DFT-PBEsol predicts that TbRu2B2 (I4/mmm) (on the lattice of TbFe2B2) has a magnetic moment of 1.22 μB per atom. DFT-PBEsol predicts that Cr3Si (Fm-3m) (on the lattice of Co3Si) has a magnetic moment of 0.00 μB per atom. r²SCAN+SOC gives Ni5Ag (No. 123) a magnetic moment of 0.57 μB per atom. PBEsol+SOC gives CrMn2Si (No. 225) (on the lattice of WMn2Si) (remark: doubtful) a magnetic moment of 0.02 μB per atom. r²SCAN+SOC gives NiF3 (Pm-3m) a magnetic moment of 0.25 μB per atom. DFT-HSE06 gives Ti2MoNi (No. 225) (on the lattice of Ti2MoAl) a magnetic moment of 0.09 μB per atom. DFT-HSE06 gives Cs2PuBr3Cl3 (No. 1) a magnetic moment of 0.44 μB per atom. rVV10 gives TaWV2S8 (No. 25) (+0.8% biaxial strain in the (010) plane) a magnetic moment of 0.15 μB per atom. DFT-PBEsol predicts that TaCo2Al (No. 225) (-0.75% biaxial strain in the (001) plane) has a magnetic moment of 0.48 μB per atom. As measured, unstrained TaCo2Al (L2_1, Fm-3m) has a saturation moment per atom of 0.375 μB. rVV10 gives AgCo2BO4 (I-42m) (remark: not the ground state) a magnetic moment of 0.75 μB per atom. DFT (LDA) predicts that VO2At (No. 63) has a magnetic moment of 0.23 μB per atom. rSCAN gives gamma′-TiCo3 (-1.5% biaxial strain in the (001) plane) (remark: doubtful) a magnetic moment of 0.69 μB per atom.